First-principles data

Formula & Case & Theory & Remark & Result \\
\hline
initially bare Mo(110), then modified (added Br: 10.7 per nm²) & recoil ejection of Br from the surface, kick along the outward normal to the Br atom, which has 1 Br-Mo bond to the surface and is outermost, 0.84 nm² cell at 0 K & r²SCAN molecular dynamics & not checked against measurements & outward kinetic energy of escaped bromine (estimated, 3.793 eV recoil) 1.35 eV \\
hydroxylated monoclinic HfO2(001), with 7.6 bridging OH per nm², then modified (OH replaced by Br: 0.9 per nm²) & recoil ejection of Br from the surface, momentum imparted along the outward normal to the topmost atom, Br, held to the surface by 1 Br-Hf bond, 1.06 nm² surface cell at 0 K & r²SCAN molecular dynamics & not checked against measurements & outward kinetic energy of escaped bromine (estimated, 6.083 eV recoil) 0.41 eV; outward kinetic energy of escaped bromine (estimated, 7.584 eV recoil) 1.90 eV \\